Computed values

When NiVGe in I4/mmm, no. 139 is calculated with PBEsol+DMFT, the computed bandgap is 0.0 eV. When SiSSe in I-4m2, no. 119 is calculated with r²SCAN+D3(BJ), the computed bandgap is 1.4 eV. When carbon diselenide (CSe2) in P4_2/mnm, no. 136 (6 GPa) is calculated with B3LYP, the computed bandgap is 2.1 eV. We ran OFR2 on AuSn2Sb3 in Cc, no. 9 and found that its computed bandgap is 0.0 eV.